Simulation summary

Calculations on Sr5Pt2 (space group C2/c) with r²SCAN yield an electronic DOS at the Fermi energy of 0.55 per eV per atom.
With r²SCAN, we obtain for tetragonal CuMnKAs2 (space group No. 119) a volume per atom of 22.0 Å³ per atom.
With r2SCAN+U, we obtain for monoclinic VInF4 (space group No. 15) an average Bader volume of In of 25.8 Å^3, an average Bader volume of V of 7.8 Å^3 and an average Bader volume of F of 13.8 Å^3.
Calculations on tetragonal Pd7MgTe2 (space group No. 139) with r²SCAN yield an ε2^inter(3 eV) of 10 and an ε2^inter(5 eV) of 4.5.
With r2SCAN shifted to the HSE06 gap, we obtain for rhombohedral Ag3LiCs2F12 (space group No. 148) an ordinary index no at 589 nm (E ⊥ c) of 1.68 and a nc(589 nm) of 1.84.
Calculations on Sr2AgF6 (space group P-1) with r²SCAN yield a Weiss temperature θW of 2.5 K.
With r²SCAN, we obtain for bikitaite (Li2Al2Si4O11(OH)2·H2O) (space group No. 1) an electron effective mass of 0.54 m₀.
Calculations on AcMgOsO6 (space group P312) with r²SCAN yield a theoretical minimum vertical gap between the valence and conduction bands of 0.16 eV and a theoretical Eg (with SOC) of 0.00 eV.
Calculations on trigonal PuNiLaO6 (space group No. 163) with r2SCAN+U yield an energy above the convex hull of 43 meV/atom, a theoretical density of 6.99 g cm⁻³ and a formation energy per atom including spin-orbit coupling of -2.684 eV atom⁻¹.
With r²SCAN, we obtain for hexagonal GaCo2Sr (space group No. 194) a ρλ figure of merit along the worst transport axis of 346 ×10⁻¹⁶ Ω m².
Calculations on orthorhombic Pb2OClF (space group No. 67) with r²SCAN yield a m*_DOS (electrons) of 0.38 m₀, a Nc at 300 K of 5.9e+18 per cm³, an energy offset of the second conduction band from the first of 0.77 eV, a mh* of 2.1 m₀, an effective hole mass for density of states calculations of 5.2 m₀ and an effective density of states in the valence band at 300 K of 3e+20 per cm³.
Calculations on TiZn2Al (space group P4/mmm) with r²SCAN yield a bare intraband plasma frequency ħω_p of 4.69 eV, an unscreened plasma energy (minimum over polarisation directions) of 4.27 eV, an energy of the lowest plasmon mode of 15.05 eV, a solar absorptance of an opaque sample of 48 %, a visible light transmittance of a 10 nm film of 26 % and a hyperbolic window width of 0.00 eV.
With r2SCAN+rVV10, we obtain for hexagonal CuK5As2 (space group No. 194) (remark: elastically unstable) a theoretical density of 2.60 g cm⁻³.
With r2SCAN+U, we obtain for orthorhombic UAcCe2O8 (space group No. 47) a distance between the nearest uranium and oxygen atoms of 2.19 Å, a distance between the nearest cerium and oxygen atoms of 2.32 Å and a distance between the nearest actinium and oxygen atoms of 2.51 Å.
Calculations on tetragonal Rh9HfSc2 (space group No. 123) with r²SCAN yield a λ_dip (reflectance) of 470 nm and a reflectivity at the dip wavelength of 46 %.
Calculations on orthorhombic ScY3CSb2 (space group No. 71) with r²SCAN yield a number of electrons in occupied 4d states per Y atom of 2.1, a number of electrons in occupied 3d states per Sc atom of 1.8, an occupied Sc 3d band center relative to the Fermi level of -2.40 eV, a number of electrons in occupied 2p states per C atom of 3.4, an occupied C 2p band center relative to the Fermi level of -2.73 eV and a number of electrons in occupied 5s states per Sb atom of 1.5.